Simulation summary

1. La2Ag3Cu3Al4 [Amm2]: DFT (LDA) density of states within about 0.4 eV of the Fermi energy 0.455 states/eV per atom
2. Hf8C5 [R-3m]: WC density of states within about 0.4 eV of the Fermi energy 0.399 states/eV per atom
3. LiScZn2O4 [Pmmm], fixed LiScMn2O4 cell: DFT-PBE density of states within about 0.4 eV of the Fermi energy 0.073 states/eV per atom
4. Cr5B2Si [I4/mcm], fixed V5B2Si cell: DFT-r2SCAN density of states within about 0.4 eV of the Fermi energy 1.035 states/eV per atom
5. Co3NiSi8 [Cmmm]: DFT-PBEsol density of states within about 0.4 eV of the Fermi energy 0.270 states/eV per atom
6. Pt2TeSe3 [P2/m]: r²SCAN+D3(BJ) (remark: doubtful) density of states within about 0.4 eV of the Fermi energy 0.234 states/eV per atom
7. ordered Zr0.75Ti0.25N [P4/mmm]: DFT (LDA) density of states within about 0.4 eV of the Fermi energy 0.383 states/eV per atom
8. VPt3Se8 [P-3m1], -1% uniaxial strain along [1-100]: PBE+D3(BJ) density of states within about 0.4 eV of the Fermi energy 0.382 states/eV per atom, near-EF spin polarization 42.50 %, largest local magnetic moment (spin contribution) 1.570 Bohr magnetons, ΔE vs. the undeformed cell 0.713 meV per atom, uniaxial stress (+ tensile, − compressive) -1.026 GPa
9. Zr2TiMoS8 [P2/m]: rev-vdW-DF2 density of states within about 0.4 eV of the Fermi energy 0.402 states/eV per atom
10. Ir3Ge7 [Im-3m], +1% [001] uniaxial strain, lateral dimensions fixed: DFT-r2SCAN density of states within about 0.4 eV of the Fermi energy 0.177 states/eV per atom, ΔE vs. the undeformed cell 1.357 meV per atom, uniaxial stress (+ tensile, − compressive) 2.846 GPa
11. ordered ReS0.5Se1.5 [P3m1]: MS2 density of states within about 0.4 eV of the Fermi energy 0.689 states/eV per atom
12. Ga2AlN2P [P3m1], +0.75% biaxial strain in the (0001) plane: DFT-r2SCAN density of states within about 0.4 eV of the Fermi energy 0.047 states/eV per atom, ΔE vs. the undeformed cell 1.412 meV per atom, mean in-plane normal stress in the tension-positive convention 2.135 GPa
13. W2TaReS8 [P-6m2], uniaxial [11-20] strain of +2%: PBE+D3(BJ) density of states within about 0.4 eV of the Fermi energy 0.356 states/eV per atom, near-EF spin polarization 11.00 %, largest local magnetic moment (spin contribution) 0.363 Bohr magnetons, ΔE vs. the undeformed cell 3.558 meV per atom, uniaxial stress (+ tensile, − compressive) 3.090 GPa
14. Cs3Cu8Se6 [C2/m], +0.5% biaxial strain in the (001) plane: DFT-PBEsol (remark: doubtful) density of states within about 0.4 eV of the Fermi energy 0.236 states/eV per atom
15. α-Ti3C2Si: TPSS density of states within about 0.4 eV of the Fermi energy 0.306 states/eV per atom
16. Zr4Al3C6 [P63/mmc]: revTPSS density of states within about 0.4 eV of the Fermi energy 0.095 states/eV per atom